First-principles data

## Cs2CaYBr6 (R3m)
r²SCAN+rVV10 results
ρ_calc: 4.06 g/cm^3
energy relative to competing phases: 43 meV atom⁻¹
atomization energy per atom: 3.80 eV/atom

## YAu₂ (Imma, No. 74)
r2SCAN meta-GGA results
ρ_calc: 12.33 g/cm^3
atomization energy per atom: 4.49 eV/atom
total density of states (TDOS) at EF: 0.49 per eV per atom

## RbLaSe₂ (R3̄m, No. 166)
DFT (PBE) results
formation energy: -1.81 eV/atom

## AuIrF₈ (P2/m, No. 10)
DFT (PBE) results
magnetization M: 0.20 μB per atom

## PbF₂ (I4/mmm, No. 139)
DFT (PBE) results
formation energy: -2.12 eV/atom
measured: PbF2 (phase not stated): formation enthalpy = -158.5 kcal/mol (single crystal, 298 K)

## CsSbSiS₄ (P2₁, No. 4)
DFT (PBE) results
formation energy: -0.78 eV/atom

## Mn3Ti5O12 (P1)
r²SCAN+U results
V/N: 10.8 Å³/atom

## LiMoF₄ (P2/c, No. 13)
r2SCAN meta-GGA results
formation energy: -2.78 eV/atom